According to B2GP-PLYP-D3(BJ)//ωB97X-D3(BJ), the gas-phase dissociative electron attachment e⁻ + GeH2(tBu) → GeH2 + tBu⁻ (remark: not checked against measurements) has a 0 K thermochemical threshold energy of 2.01 eV.
According to rev-vdW-DF2 with HSE06 band edges, the O interstitial in ordered Ge0.25Si0.75 in P-4m2, no. 115 (an ordered alloy, with the pure elements as reservoirs) (remark: a lower state may be missing; not checked against measurements) has a formation energy for EF in the middle of the band gap of -2.72 eV and a most stable charge state with the Fermi level at midgap of 0.00 e.
At the rev-vdW-DF2 level, Ni(CH3N(CH2)CH2CH(CH3)O) on the Ni(111) surface shows a Bader charge on the adsorbate (net) of -0.23 e, an adsorbate-induced work function change, one adsorbate per 0.85 nm² of -2.02 eV and a highest harmonic vibrational frequency of the adsorbate of 3095 cm^-1.
At the optB88-vdW on rev-vdW-DF2 geometries level, an ordered monolayer of the thiol C4H10S (R-SH → RS* + H*, R = butyl, H* on a surface anion) on unmodified WO3(001) in the monoclinic phase (3.69 molecules per nm², 2 per cell) (remark: this kind of calculation missed its lab check; such changes were mostly too negative; protons moved, so the layer isn't quite the equation's product) shows a coating-induced vacuum level shift without band bending of -1.93 eV.
At the r2SCAN meta-GGA level, a Si dangling bond (backed by three O) near the interface of nitrided SiO2 on Si0.75Ge0.25(110) strained to Si (6.1 Å into the amorphous SiO2 from interface 1) (remark: one site in one model; shallow levels aren't counted) shows an equilibrium defect charge state across the full band gap of Si0.75Ge0.25 of 0.00 e.
According to r2SCAN-D4//ωB97X-D3(BJ), the gas-phase ligand exchange Ru(Me-amd)2(CO)2 + BH3 → RuH(Me-amd)(CO)2 + BH2N(C(CH3)(NCH3))(CH3) (Me-amd: N,N'-dimethylacetamidinate) (remark: not checked against measurements) has a singlet TS enthalpy at 298 K with respect to the isolated reactants (step 1 of 2) of -88.9 kJ/mol.
At the r2SCAN+rVV10 level, the reaction HF(g) → HF(surface, split or whole) on rearranged model of F-containing a-HfO2 with HF adsorbed at an areal density of 5.0 nm⁻² (1.20 nm² cell) (remark: not checked against measurements; a rebuilt layer, which a real surface needn't reach; one patch of a glass that a learned potential made) shows a coverage-averaged reaction energy, 0 → this coverage of -1.33 eV and a mean reaction energy between 3.3 nm⁻² and this coverage of -1.15 eV.
According to HSE06 on r2SCAN+rVV10 geometries, rs-GaN with 6.25% Si and 2.08% charge-compensating vacancies on the cation sites (stress-free, one quasi-random Ga44Si3N48 cell) (remark: not checked against measurements) has a ΔEv relative to wurtzite (anion alignment) of -0.96 eV and a CBO with respect to the wurtzite phase (anion-aligned, positive if higher than in wurtzite) of -1.15 eV.
At the r2SCAN meta-GGA level, the bcc Mo Σ13 (431)[-111] symmetric tilt grain boundary containing Al (substituting on the most compressed Mo site, one solute atom per 1.01 nm²) (remark: this method missed its lab check) shows an energy change on moving the solute from a substitutional site in bulk Mo to the segregation site of -0.15 eV.
At the B2GP-PLYP-D3(BJ)//ωB97X-D3(BJ) level, the gas-phase dissociative ionization e⁻ + Mo(NtBu)2Cl → Mo(NtBu)2⁺ + Cl + 2 e⁻ (remark: not checked against measurements; spin-contaminated) shows a 0 K thermochemical threshold energy of 11.26 eV.
At the r2SCAN+rVV10 level, thiophene adsorbed on amorphous SiO2 with 4.1 Si-CH3 per nm² (coverage 0.69 per nm², intact) (remark: one small patch, and a learned potential made the glass) shows a deformation energy of the substrate of 0.02 eV, an adsorbate contribution to the deformation energy of 0.00 eV, an interaction energy between the deformed adsorbate and the deformed surface of -0.59 eV and a nonlocal correlation contribution to the adsorption energy (dispersion) of -0.41 eV.
According to HSE06 hybrid DFT, oxygen-deficient ferroelectric o-phase ZrO2 (Pca2_1), uncompensated, O-site vacancy fraction 1.56% (stress-free, Zr32O63 cell, single domain, axis 1 the long one and 3 along the polarization as counted from fluorite) (remark: not checked against measurements) has an e33 of -1.56 C/m², an e31 of -1.89 C/m², an e32 of -1.77 C/m², an e15 of -0.30 C/m² and an e24 of 0.64 C/m².
According to r2SCAN+rVV10, a substitutional Cu impurity at the In site in ordered In0.75Al0.25As in P-43m, no. 215 (an ordered alloy) has a QTAIM charge of the Cu atom with the defect in the 0 charge state of 0.31 e, a QTAIM charge of the Cu atom with the defect in the -1 charge state of 0.30 e and a QTAIM charge of the Cu atom with the defect in the -2 charge state of 0.22 e.
According to r2SCAN with HSE06 band edges, the Ni interstitial in Si2ON2 in Cmc21, no. 36 (in the growth that favours it most, with chemical potentials relative to the elements of -0.02 eV for Ni) (remark: a lower state may be missing; an unsure finite-size correction; not checked against measurements) has a charge-state +2 formation energy (EF at the VB maximum) of -1.55 eV, a charge-state -3 formation energy (EF at the VB maximum) of 20.83 eV and a charge-state -4 formation energy (EF at the VB maximum) of 27.36 eV.
At the ωB97M-V/C-PCM//B3LYP-D4 level, the aqueous cleavage of the Si-N bond of Si(NHSiH3)2(OH)-NHSiH3 (a cluster model of silicon nitride) by water (helped by NH4⁺) (3 further explicit waters, etchant at 1 mol/L, associative path) (remark: this method missed its lab check; ωB97M-V's Si-N barriers are far below those from measured etch rates) shows an activation free energy at 25 °C (largest rise from the reactants or any earlier minimum) of 89.6 kJ/mol and a log10 k (Eyring, per bond, k in s⁻¹, 25 °C, 1 M etchant) of -2.9.
According to BEEF-vdW on rescaled rev-vdW-DF2 geometries, Sb substituting for one Si atom at a depth of 3.1 Å in Si-terminated C54 TiSi2(111) (axes a < b < c) (remark: the same calculation in rev-vdW-DF2 missed its lab check on pure metals; the clean surface is partly reconstructed) has an energy change on replacing one silicon atom with antimony drawn from gaseous SbH3 less 3/2 H2, the removed atom going to solid silicon of -0.05 eV and a ΔE_seg (this site minus the equivalent site at 4.4 Å depth) of -0.04 eV.